Computed values

| Formula | Symmetry | System | Theory | Remark | Result |
|---|---|---|---|---|---|
| clean (100) facet of TiN | - | ordered monolayer of the thiol C12H26S (R-SH → RS* + ½ H2, R = dodecyl), surface density 3.2 molecules per nm², 2 in each cell | r2SCAN+rVV10 on rev-vdW-DF2 geometries | this kind of calculation missed its lab check; such changes were mostly too negative | overlayer-induced change in work function ΔW 1.02 eV |
| Al(CH3CH(CH2)CH3)2(ad) + RhF6(ad) → Al(CH3CH(CH2)CH3)2F(ad) + RhF5(ad) on RhAl(110) (Al/Rh-terminated) | - | - | harmonic transition-state theory on r2SCAN+rVV10//rev-vdW-DF2 | the same calculation in rev-vdW-DF2 missed its lab check on barriers; further bonds break past the saddle | lg(k_rev/s⁻¹) at 300 °C, site-normalised, unit coverages -23.4 |
| gaseous Ir(NH2)2⁺ | - | triplet, cation of: diamidoiridium | ωB97X-D3(BJ) | a ground state's spin is unsure | E_ZPE 1.446 eV; lowest harmonic frequency 171 cm-1; max. harmonic vib. freq. 3597 cm-1 |
| wurtzite AlN alloyed with Mg and Hf at 12.5% and 12.5% of the cation sites, respectively | - | no applied stress, one SQS realization with cell contents Al36Mg6Hf6N48 | DFT (LDA) | the same calculation in r2SCAN+rVV10 missed its lab check | electromechanical coupling coefficient k_t² 21.6 % |
| CH3F adsorbed on the Co(0001) surface | - | - | detailed balance with unit sticking on rev-vdW-DF2 | this method missed its lab check on binding energies | desorption rate constant at 200 °C, log10(k/s⁻¹) 12.4; desorption rate constant at 300 °C, log10(k/s⁻¹) 12.6; desorption rate constant at 400 °C, log10(k/s⁻¹) 12.7 |
| electron-impact cracking of WI2 gas to WI⁺ + I + 2e⁻ | - | - | B2GP-PLYP-D3(BJ)//ωB97X-D3(BJ) | not checked against measurements; includes a large, rough spin-orbit shift | 0 K thermochemical threshold energy 10.84 eV |
| the gas-phase dissociative electron attachment e⁻ + V(NEtMe) → V⁻ + NEtMe | - | - | B2GP-PLYP-D3(BJ)//ωB97X-D3(BJ) | not checked against measurements | 0 K thermochemical threshold energy 2.45 eV |
| polar Pca2₁ ZrO2 containing Ni on 6.25% of cation sites together with compensating O-site vacancies on 3.12% of O sites | - | cell and ions relaxed to zero stress, single Zr30Ni2O62 SQS cell, single-domain state, 1 along the long axis, 3 along P measured from the fluorite phase | DFT (PBEsol) | not checked against measurements | second-order elastic constant C44 66 GPa; second-order elastic constant C55 65 GPa; second-order elastic constant C66 85 GPa |
| a-InGaZnO4 at a low density of 5.53 g/cm³ | - | Zn atom (bonded to 4 O at 1.95 to 1.99 Å), no defects, quench #8 | r2SCAN with semicore states | such values missed their lab check; a learned potential made the glass | ⁶⁷Zn quadrupole coupling constant (C_Q) -14.7 MHz |
| lone Ta adatom on a suspended 1H-MoS2 sheet, one layer thick, where the three S columns around one ring are vacant | - | - | HSE06+rVV10 on r2SCAN+rVV10 geometries | not checked against measurements; leaving the opening costs more | through-plane migration barrier across the sheet from the landing site 2.32 eV; out-of-plane migration barrier through the layer, starting at the deepest site 2.34 eV |
| near-interface oxygen vacancy at SiO2/4H-SiC(11-20) | - | 0.6 Å deep in the a-SiO2 layer measured from interface 1, bonded to 2 Si | hybrid DFT (HSE06) | one site in one model | total spin magnetization in charge state +2 0.00 μB; shortest Si–Si internuclear distance across the vacancy with defect charge q = +2 3.73 angstrom |
| polar Pca2₁ Hf0.5Zr0.5O2 containing Y on 6.25% of cation sites together with compensating O-site vacancies on 1.56% of O sites | - | Hf15Zr15Y2O63 SQS (one configuration), (111) film strained biaxially by -2%, collective polarization reversal, anions crossing the cation planes, Pbcm-mediated | DFT (LDA) | not checked against measurements | energy barrier for polarization reversal 133.3 meV per formula unit; energy difference between the reversed and initial states at fixed dopant positions 9.3 meV per formula unit; spontaneous polarization P_s (half the switched charge along c) 65.5 μC/cm² |
| free-standing HfO2 slab (parent phase: monoclinic P21/c, orientation: (011), cation layers: 8) | - | 2 H2O adsorbed on each surface per 37 Å² cell | r2SCAN+rVV10 | not checked against measurements | ⟨d_M–OH⟩ for surface μ_3-OH 2.25 angstrom; avg. OH Bader charge (at the surface, bound to 3 cations) -0.69 e |
| Si(100)-(2×1):H with one H per dimer atom | - | SiH3Cl adsorbed, supercell area 1.18 nm², p_gas = 10 Pa | transition-state theory on ωB97M-V//r2SCAN+rVV10 | not checked against measurements | log10 of the fractional coverage of physisorbed or chemisorbed intact molecules in equilibrium with the gas at 250 °C, not counting reactions -8.6 |
| Zn in place of one Sc atom 0.2 Å below the Al/Sc-terminated Al3Sc(111) surface | - | - | rev-vdW-DF2 | this method missed its lab check on pure metals | formation energy of substitutional Zn on the Sc site (referenced to the elemental solids) 1.80 eV; E_seg (vs. equivalent site 4.9 Å deep, negative when this site is preferred) -0.99 eV |
| amorphous SiO2 with 4.1 OH/nm² | - | reaction O-H* + Hf(OiPr)4 → O-Hf(OiPr)3* + iPrOH (Hf(OiPr)4 = tetraisopropoxohafnium) at a full inhibitor layer of acetic acid (bound by AcOH + OH* → C2H3O2* + H2O; 3.4 per nm²), less one molecule per cell,, supercell area 1.45 nm², p_gas = 10 Pa | transition-state theory on HSE06-D3(BJ)//r2SCAN+rVV10 | not checked against measurements; an unconfirmed saddle; one patch of a glass that a learned potential made; the separated products may be too high; the slab has a lower form; with estimated vibrations | log10 of the site-normalised net rate (s⁻¹) at 150 °C, parallel reactions not considered 4.1; log10 of the site-normalised net rate (s⁻¹) at 250 °C, parallel reactions not considered 4.0; log10 of the site-normalised net rate (s⁻¹) at 350 °C, parallel reactions not considered 3.4 |
| a-In–Ga–Zn–O with cation ratio In:Ga:Zn = 5:1:6 | - | O atom (bonded to 2 In and 1 Ga at 1.85 to 2.25 Å), no defects, quench #1 | HSE06 on r2SCAN geometries | such values missed their lab check; a learned potential made the glass | NQCC C_Q for ¹⁷O 4.92 MHz |
| the reaction Si3H8* → SiH3SiHSiH3* + H* on Ni-terminated δ-Ni2Si(100) (axes b < a < c) | - | - | harmonic transition-state theory on rev-vdW-DF2 | this method missed its lab check on barriers; an adsorbate has partly split; the barrier may be too low, as DFT didn't follow the whole path; it probably has a faster way to split | log10 of the rate constant of the forward reaction in s⁻¹ at 200 °C 8.8; log10 of the rate constant of the forward reaction in s⁻¹ at 300 °C 9.7; log10 of the rate constant of the forward reaction in s⁻¹ at 400 °C 10.3 |
| Cu solute atom in the Σ7 (321)/[-111] symmetric tilt GB in face-centred cubic Rh | - | solute concentration at the boundary of 1 atom/0.81 nm² | DFT (PBEsol) | only its sign in r2SCAN was checked against measurements | change in Griffith work of interfacial separation per solute atom (Rice-Wang, negative if embrittling), solute at the energetically preferred site on either fracture surface -0.62 eV |
| HfSiO4 | I41/amd | Ge on Hf's site, charge -1, spin 1/2, about C2v symmetry, nucleus: Si with 4 O at 1.62 to 1.63 Å, 3.7 Å from the atom with the most spin, mean of 2 alike | PBEsol on HSE06 geometries | this charge is never the stable one; the isotropic part lacks core polarization | ²⁹Si a_iso -14.6 MHz; axial spin-dipolar term b of the ²⁹Si A-tensor (A∥ = a_iso + 2b) -1.55 MHz |
| the gas-phase dissociative ionization e⁻ + CF3SO3H → CF2SO2OH + F⁺ + 2 e⁻ | - | parent molecule: trifluoromethanesulfonic acid | r2SCAN-D4//ωB97X-D3(BJ) | not checked against measurements | 0 K thermochemical threshold energy 22.62 eV |
| free-standing Hf0.5Zr0.5O2 slab (parent phase: monoclinic P21/c, orientation: (-101), cation layers: 8) | - | Hf planes alternating with Zr planes, each surface with 1 excess O bound as peroxo species per 35 Å² cell | LDA on r2SCAN+rVV10 geometries | not checked against measurements | surface formation energy (mean of both faces, relative to the crystal and free O2 at 0 K) 1.53 J/m2; formation energy relative to monoclinic P21/c bulk and gas-phase O2 at 0 K 418.6 meV per cation; oxygen adsorption energy E_ads per adatom in the peroxo configuration, with respect to the clean film and O2 (exothermic if negative) -0.102 eV; absolute electrostatic potential energy difference between the vacuum regions on either side of the slab 1.07 eV |
| alpha-Ga2O3 | R-3c | H at an interstitial site, net charge +1 e | DFT (r2SCAN) | - | d(H–O) to the closest O atom 0.99 angstrom; spring constant for stretching between hydrogen and the closest oxygen atom 35.9 eV/Å²; distance between H and its 2nd closest neighboring O atom 1.76 angstrom; k_stretch(H–O) for the 2nd closest O atom to H -1.8 eV/Å²; d(H–Ga) to the closest Ga atom 2.11 angstrom; spring constant for stretching between hydrogen and the closest gallium atom 3.3 eV/Å² |
| polar orthorhombic ZrO2 | - | Cl replacing O, 4a site, nearest neighbours 3 Zr + 1 O, d_avg = 2.23 Å | DFT (r2SCAN) | this charge state isn't settled | chlorine Bader net charge at a total defect charge of -3 -0.72 e |
| surface-bound SiH on the Si-terminated (112) plane of tetragonal-phase MoSi2 | - | simulation cell of 1.24 nm² in the surface plane | RPBE//rev-vdW-DF2 | not checked against measurements; lies above a mixture of thinner and denser layers in rev-vdW-DF2 | average formation energy per adsorbate with respect to SiH4 and H2 gases, 2.4 adsorbates/nm² 0.07 eV |
| bare Ru(0001) as against amorphous HfO2 with 6.7 × 10¹⁴ OH/cm² | - | initial uptake of MoO2Cl2 after the inhibitor butylphosphonic acid (100 Pa; a layer with a one-molecule gap in each cell wherever it stays), precursor pressure of 10 Pa | transition-state theory on r2SCAN+rVV10 (no better than guessing on published processes) | this method missed its lab check on sticking probabilities; first steps on ideal surfaces, not a film's selectivity; one patch of a glass that a learned potential made; the limits are for a further step that takes 1 s or no time; this approach missed its lab check on selectivity; uptake on HfO2 is rough | lower bound on log10(r_uptake on Ru(0001) / r_uptake on HfO2) at 250 °C 0.0; upper estimate of log10 of the uptake rate on Ru(0001) relative to HfO2 at 250 °C 2.8 |
| bare Ir(111) | - | reaction Ru(tmm)(CO)3 → C7H5O3Ru* + H* (by C-H scission; Ru(tmm)(CO)3 = tricarbonyl(trimethylenemethane)ruthenium), 1.02 nm² cell | rev-vdW-DF2//r2SCAN+rVV10 | not checked against measurements | adsorbed-product state energy with respect to the isolated reactants -2.75 eV |
| interstitial B at the coincidence interface of Si-terminated CoSi2(111) with Ta-terminated WC-type TaN(0001) | - | one solute atom per 0.86 nm², matched at 7:12 surface cells, rotated by 10.9°, TaN strained by -2.2% and -2.2% | DFT (PBEsol) | not checked against measurements; an idealized interface, with no sites tried inside the TaN | segregation energy at the most stable site, relative to an interstitial site in bulk CoSi2 (negative = favourable) -2.55 eV |
| bare Cu(111) | - | reaction [C11H19O2]* + Ru(tmm)(CO)3 → [C11H19O2]Ru(tmm)(CO)2* + CO (Ru(tmm)(CO)3 = tricarbonyl(trimethylenemethane)ruthenium) at a full inhibitor layer of 2,2,6,6-tetramethyl-3,5-heptanedione (enol) (bound by Hthd → C11H19O2* + ½ H2; 1.3 per nm²), 1.48 nm² cell | r2SCAN+rVV10 | not checked against measurements | adsorbed-product state energy with respect to the isolated reactants 0.36 eV; overall reaction energy, separated reactants to separated products 0.88 eV |
| SiH4(ads) → SiH3(ads) + H(ads) on Si-terminated RhSi(011) (MnP type, axes b < a < c) | - | - | rev-vdW-DF2 | not checked against measurements | reaction energy E_rxn, non-interacting separate adsorbates -1.01 eV |
| MgO | Fm-3m | interstitial H next to interstitial H, charge -1, spin 1/2, about D2h symmetry, nucleus: Mg with 6 O at 2.05 to 2.12 Å, 3.88 Å from the atom with the most spin, mean of 4 alike | hybrid DFT (HSE06) | this charge is never the stable one; the isotropic part lacks core polarization | isotropic hyperfine constant a(²⁵Mg) -0.51 MHz; ²⁵Mg axial hyperfine parameter b (A∥ = a + 2b) -0.10 MHz |
| a-In–Ga–Zn–O with cation ratio In:Ga:Zn = 3:2:1 | - | O atom (bonded to 2 Ga and 2 Zn; 3.02 Å from the defect) at interstitial H (charge -1; as a hydroxyl; nearest metals Zn at 2.6 Å, Ga at 2.6 Å, In at 2.8 Å, Ga at 2.9 Å and Zn at 3.3 Å) | LAK on r2SCAN geometries | such values missed their lab check; a learned potential made the glass; metals trap two of the electrons, and in HSE06 such forms are almost never as stable as charge +1; includes a lasting rearrangement of the glass | NQCC C_Q for ¹⁷O -2.97 MHz |